{"formula": "ordered CdS0.5Se0.5", "sg": "R-3m, No. 166", "xc": "r2SCAN", "formation enthalpy [eV per atom]": -0.7}